DFT results

PET-OMat-S (machine-learned potential) predicts that Cs2LiBiCl6 (cesium lithium bismuth chloride) (space group P4/mmm, tetragonal) has a shear modulus (Hill average) of 8.47 GPa, a Young's modulus (Hill average) of 21.77 GPa, an elastic constant C11 of 50.06 GPa, an elastic constant C12 of 9.75 GPa, an elastic constant C13 of 10.01 GPa and an elastic constant C33 of 15.53 GPa.

vdW-DF gives TiVO4 (titanium vanadium oxide) (space group I-4m2, tetragonal) a density of states within about 0.2 eV of the Fermi level of 0.560 states/eV per atom and a largest spin moment on one atom of 1.002 μB.

LDA predicts that Ba2CaHf3O9 (barium calcium hafnium oxide) (space group P4/mmm, tetragonal) has a mean electron effective mass of 0.46 m_e.

PBE predicts that a 2D slab of VTiSe2Te2 (+2% in-plane biaxial strain) (remark: doubtful) has a work function of 4.8 eV.